Compound; Symmetry; Case; Functional; Remark; Result
W2O7; I-4; (100) surface; DFT (r2SCAN); may be polar; specific surface energy 0.81 J/m^2
Cs₆Rb₃Al₃H₄F₁₄; Immm; -; DFT (r2SCAN); -; "self-trapping energy for holes 0.99 eV; hole polaron level above the VBM 2.92 eV"
NiZn₁₀Si₉P₂₀; I4̄; neutral Zn vacancy, Zn-rich; DFT (r2SCAN); -; ΔEf 3.00 eV
KAgIn₂S₄; I4̄2m; face: (0 0 1); PBEsol, with faces that a learned potential relaxed and DFT didn't; -; formation energy of a 5 nm nanoparticle from MLIP-relaxed slabs (no DFT relaxation) -0.531 eV per atom
CuNbMo2S6; Pnma; -; r2SCAN+rVV10; -; "shear modulus G 48 GPa; Young modulus 122 GPa"
Hf3Al; I4/mmm; -; DFT (r2SCAN); -; "shear modulus G 62.1 GPa; Young modulus 157 GPa"
Ba₂IrO₄; C2/c; -; DFT (r2SCAN); -; ΔHf -2.13 eV per atom
Ti2Al2N; P-3m1; (0001) surface; DFT (r2SCAN); -; specific surface energy 1.00 J/m^2
IrGe₂ (110) surface; P2/m; -; DFT (r2SCAN); -; specific surface energy 1.15 J/m^2
Cd₅Ga₆O₁₄; Cmc2₁; -; DFT (r2SCAN); -; volume 13.2 Å^3/atom
Cu(NO₃)₂ (210) surface; P4₁2₁2; -; r2SCAN+U+rVV10; perhaps lowered by a distortion; specific surface energy 0.04 J/m^2
NpB₆O₁₂; R3̄; -; DFT (r2SCAN); -; ΔHf -2.56 eV per atom